DFT results

orthorhombic Ba3SiS (Imma)
functional: SG4
bulk modulus: 29 GPa

rhombohedral Al3B4N6As (R3m), +0.8% biaxial strain in the (0001) plane
functional: TPSS
density of states within about 0.4 eV of the Fermi level: 0.058 states/eV per atom
energy relative to the unstrained cell: 1.663 meV/atom
mean in-plane stress, positive in tension: 3.519 GPa